Simulation summary

| Crystal | Functional | Remark | Reaction energy for separately adsorbed reactants and products [eV] |
|---|---|---|---|
| reaction Al(N(CH3)2)F2* → Al(N(CH3)2)F* + F* on Al-terminated D023-ZrAl3(110) | RPBE//rev-vdW-DF2 | this method puts whole depositions too far uphill | 0.21 |